Computed values

compound & space group & case & theory & remark & result \\
\hline
c-C(CH2CH3)CH2CH2CH2CH2/Ru(10-11) & - & - & RPBE//rev-vdW-DF2 & the same calculation in rev-vdW-DF2 missed its lab check & E_f (vs. CH4(g), H2(g)) 6.83 eV \\
diamond (C) & - & Co at a substitutional site (Co_C), defects of charge +1 at 1 × 10²⁰ cm⁻³, no scattering by free electrons or holes & PBEsol (partly with r²SCAN force constants) + T-matrix and Boltzmann transport & the same calculation in r2SCAN missed its lab check on dopants that give free carriers; from a small supercell, whose images affect the defect strongly & lattice contribution to the thermal conductivity at 200 K 1030 W/(m K); lattice contribution to the thermal conductivity at 400 K 541 W/(m K); lattice contribution to the thermal conductivity at 600 K 453 W/(m K) \\
F-covered amorphous Al2O3 (7.2 F atoms/nm²) & - & ligand transfer F* + BCl3 → Cl* + BFCl2, which hands Cl to a top Al atom (originally bonded to 2 O and 2 F), 1.11 nm² surface cell & r²SCAN+rVV10 & not checked against measurements; one patch of a glass that a learned potential made; the surface is metastable, as it has a lower form & adsorption energy E_ads prior to reaction, with negative values for exothermic adsorption -0.57 eV; ΔE (separated reactants → separated products) -0.37 eV; reaction energy to the adsorbed products, referenced to the separated reactants, excluding desorption -0.86 eV; E_des(product) 0.49 eV \\
oxygen vacancy in amorphous Ga–Zn–O (Ga:Zn = 1:2) & - & N = 156 atoms, sample 4 & HISS + transition-state theory with r²SCAN prefactors & a learned potential made the glass; not checked against measurements; the highest saddle's energy is only estimated & activation energy E_a for diffusion of the defect with charge +2 between 100 and 400 °C 2.04 eV; log10 of the diffusion pre-exponential factor D_0 in cm²/s, charge state +2, 100 to 400 °C 0.0 \\
cubic CoSi & P213, no. 198 & suspended 0.75 nm diameter [111]-oriented nanowire, 32-atom Co16Si16 repeat unit & RPBE on rescaled r²SCAN geometries & this method missed its lab check on elements' work functions; partly reconstructed from the ideal cut & workfunction ϕ 4.42 eV \\
solution-phase ionization [WO2(C4H4O6)(OH)]⁻ + H2O ⇄ [WO2(C4H3O6)(OH)(H2O)]²⁻ + H⁺ (solvent: water) & - & ligand, in any protonation state: L-tartrate & r²SCAN-D4/SMD//B3LYP-D4 with no outer waters and a literature proton hydration energy & the same calculation in ωB97M-V/SMD missed its lab check; the method's mean absolute error on like measurements is 4.0 log units & pK_a at 25 °C 2.5 \\
interstitial O at the Σ5 (310)[001] symmetric tilt grain boundary in L12 Al3Sc & - & one solute atom per 1.06 nm² & DFT (PBEsol) & not checked against measurements & solute-induced change in the work of separation per solute atom in the Rice-Wang model, solute staying where cleavage leaves it (negative = embrittling) -0.65 eV \\
Ni substituting for Si at the metastable form of the coincidence interface of Si-terminated NiSi2(111) with N-terminated TiN(111) & - & one antisite in an interface area of 0.88 nm², surface-cell ratio 7:12, relative rotation 10.9°, mismatch accommodated in TiN (-2.8%, -2.8%) & RPBE & not checked against measurements; an idealized interface, with no sites tried inside the TiN; the clean interface may be only metastable & energy change on moving the solute from a substitutional site in bulk NiSi2 to the most stable segregation site 0.31 eV \\
sublimation 1/2 Zr2(acac)2(OiPr)6(s) → ZrC14H28O5(g) & - & molecular crystal, space group P-1, Z = 1 in the primitive cell & rev-vdW-DF2 & this method missed its lab check on differences between like compounds; the volume may be wrong, to judge by measurements & ΔZPE of sublimation -4.9 kJ mol⁻¹ \\
CoCp2 adsorbed on hydroxylated wurtzite ZnO(10-10), with 3.0 terminal OH, 3.0 bridging OH and 3.0 H2O per nm² & - & coverage 0.75 per nm², intact & r²SCAN+rVV10 & not checked against measurements; the gap nearly closes, so it's sensitive to the cell and method & adsorption energy (negative if bound) -0.76 eV \\
ferroelectric LiTaO3 & - & Ti in an interstitial position (Ti_i), Δμ_i = 0 for all elements, relative to the elemental phases & r²SCAN with HSE06 band edges & a lower state may be missing; the guest may have taken a host atom's site; not checked against measurements & energy of defect formation with the Fermi level at the gap centre -5.71 eV; defect charge state q (E_F at midgap) 4 e \\
an interstitial O2 molecule in amorphous In-Ga-Zn oxide (In:Ga:Zn = 1:2:1) & - & mean over sites beside voids, Fermi level at the conduction band minimum, against O2 gas & HSE06 (relaxed in HSE06) & a learned potential made the glass; not checked against measurements, and a related check on crystals missed; without dispersion & E_form, charge state 0 0.90 eV; E_form, charge state -1 0.05 eV; E_form, charge state -2 -0.50 eV \\